Computed values

crystal & space group & functional & remark & result \\
\hline
SrPd$_2$Ge$_2$ & I4/mmm, #139 & the RPA on formation and cohesion (on r2SCAN's orbitals) & - & RPA cohesive energy 3.98 eV per atom; RPA formation energy -0.696 eV per atom \\
Mg2VO4 & I41/amd & r2SCAN+U & the magnetic order is undecided & net spin moment 0.14 μ_B/atom \\